DFT results

LAK on r2SCAN geometries predicts that an O atom (bonded to 1 In, 1 Ga and 1 Zn; 3.12 Å from the defect) at interstitial H (charge -1; as a hydroxyl; nearest metals Zn at 2.4 Å, Zn at 2.5 Å, Ga at 2.5 Å, Ga at 2.5 Å and In at 2.8 Å) in InGaZnO$_4$ with an amorphous structure (remark: such values missed their lab check; a learned potential made the glass; metals trap two of the electrons, and in HSE06 such forms are almost never as stable as charge +1) has a ¹⁷O quadrupole coupling C_Q (eQV_zz/h) of 4.90 MHz.